A Sn substitutional on Pt in L12 Pt$_3$In (1 out of 24) was studied in r2SCAN, where its D(E) averaged from about 0.4 eV below to about 0.4 eV above E$_F$ equals 0.498 states/eV per atom.
Ag substituting for Sr in Sr2CuO3 (Immm) (1 in 10) was studied in rev-vdW-DF2, where its D(E) averaged from about 0.4 eV below to about 0.4 eV above E$_F$ equals 0.102 states/eV per atom.
A neutral Ga vacancy in HfRuPdGa (No. 119) (32-atom supercell) was studied in HSE06, where its D(E) averaged from about 0.4 eV below to about 0.4 eV above E$_F$ equals 0.302 states/eV per atom.
Within r2SCAN, a Bi substitutional on Sn in RhSn$_2$ (No. 225) (1 out of 16) is found to have a D(E) averaged from about 0.4 eV below to about 0.4 eV above E$_F$ of 0.351 states/eV per atom.
A W substitutional on Zr in Hf$_2$ZrNbN$_4$ (No. 187) (1 out of 4) was studied in r2SCAN-L, where its D(E) averaged from about 0.4 eV below to about 0.4 eV above E$_F$ equals 0.360 states/eV per atom.
Within r2SCAN, a Ta substitutional on Ca in Ba$_4$SrCa$_2$ (No. 166) (Ta doping level: 12.5%) is found to have a D(E) averaged from about 0.4 eV below to about 0.4 eV above E$_F$ of 1.363 states/eV per atom.
Within r2SCAN+D3(BJ)-ATM, a neutral Pt vacancy (site 5 of 5) in Pt5S5Se4Te (P3m1) (45-atom cell) is found to have a D(E) averaged from about 0.4 eV below to about 0.4 eV above E$_F$ of 0.284 states/eV per atom.
A Si substitutional on Ge in Ba$_4$GeP (No. 70) (1 out of 4) was studied in PBEsol, where its D(E) averaged from about 0.4 eV below to about 0.4 eV above E$_F$ equals 0.643 states/eV per atom.
Ga substituting for Ge (4-fold site) in La2AgCu4Ge3 (P-4m2) (1 in 12) was studied in HSE06, where its D(E) averaged from about 0.4 eV below to about 0.4 eV above E$_F$ equals 0.325 states/eV per atom.
NbVAl$_2$ (No. 123) was studied in PBEsol, where its D(E) averaged from about 0.4 eV below to about 0.4 eV above E$_F$ equals 0.678 states/eV per atom.
A neutral Ir vacancy (site 4 of 5) in RuIr (No. 8) (30-atom supercell) was studied in PBEsol, where its D(E) averaged from about 0.4 eV below to about 0.4 eV above E$_F$ equals 0.952 states/eV per atom.
Within rVV10, a P substitutional on S (next to 1 Cr and 2 Sb) in Sb$_2$CrS$_6$ (No. 2) (1 out of 24) is found to have a D(E) averaged from about 0.4 eV below to about 0.4 eV above E$_F$ of 0.329 states/eV per atom, a total magnetization of the cell of 9.329 Bohr magnetons and a maximum local spin moment of 2.513 Bohr magnetons.
Ca$_2$Pt$_3$InAl$_4$ (No. 115) was studied in MGGAC, where its D(E) averaged from about 0.4 eV below to about 0.4 eV above E$_F$ equals 0.436 states/eV per atom.
A neutral Si vacancy (site 4 of 5) in Sn$_3$Si$_5$ (No. 156) (32-atom supercell) was studied in PBEsol (remark: doubtful), where its D(E) averaged from about 0.4 eV below to about 0.4 eV above E$_F$ equals 0.248 states/eV per atom.
Within PBEsol, Y$_2$In$_5$Sn (No. 55) is found to have a D(E) averaged from about 0.4 eV below to about 0.4 eV above E$_F$ of 0.424 states/eV per atom.
Within HSE06, an O substitutional on N (site 3 of 3) in Hf$_5$NbN$_6$ (No. 187) (1 out of 24) is found to have a D(E) averaged from about 0.4 eV below to about 0.4 eV above E$_F$ of 0.205 states/eV per atom.
A Ga substitutional on Mn in orthorhombic MnAl$_6$ (1 out of 4) was studied in AM05, where its D(E) averaged from about 0.4 eV below to about 0.4 eV above E$_F$ equals 0.418 states/eV per atom.
Within HISS, a Sb substitutional on Si (site 2 of 2) in Ti$_5$Si$_4$ (No. 92) (1 out of 16) is found to have a D(E) averaged from about 0.4 eV below to about 0.4 eV above E$_F$ of 0.395 states/eV per atom.
A Pb substitutional on In in damiaoite (PtIn$_2$) (1 out of 16) was studied in r2SCAN, where its D(E) averaged from about 0.4 eV below to about 0.4 eV above E$_F$ equals 0.409 states/eV per atom.
A neutral Cd vacancy in Zr$_5$CdPb$_3$ (No. 193) (36-atom supercell) was studied in PBEsol, where its D(E) averaged from about 0.4 eV below to about 0.4 eV above E$_F$ equals 0.779 states/eV per atom.
When La2CoO4 (Cmce) is measured, the ordered moment is 2.9 μB (for Co). Within TM, orthorhombic La2CoO4 (Cmce) is found to have a D(E) averaged from about 0.4 eV below to about 0.4 eV above E$_F$ of 0.305 states/eV per atom, a spin polarization ratio near the Fermi energy of -49.29 % and a maximum local spin moment of 1.577 Bohr magnetons.
Pt$_4$SSe$_5$Te$_2$ (No. 156) was studied in optB88-vdW, where its D(E) averaged from about 0.4 eV below to about 0.4 eV above E$_F$ equals 0.312 states/eV per atom.
Within PBEsol, Cu substituting for Mn in MnAu4Al2 (I4/mmm) (1 in 4) is found to have a D(E) averaged from about 0.4 eV below to about 0.4 eV above E$_F$ of 0.399 states/eV per atom, a spin polarization ratio near the Fermi energy of -3.92 %, a total magnetization of the cell of 3.33 Bohr magnetons and a maximum local spin moment of 3.541 Bohr magnetons.
Sn substituting for In (4-fold site) in MgMnIn4S8 (R3m) (1 in 8) was studied in HSE06 (remark: not the ground state), where its D(E) averaged from about 0.4 eV below to about 0.4 eV above E$_F$ equals 0.054 states/eV per atom, its spin polarization ratio near the Fermi energy equals -15.67 %, its total magnetization of the cell equals 9.555 Bohr magnetons and its maximum local spin moment equals 4.572 Bohr magnetons.